First-principles data

crystal  space group  functional  lowest optical phonon frequency at Γ (imaginary shown as negative) [cm⁻¹]
Cd$_3$MgS$_3$Te  #156  DFT (PBEsol)  23.29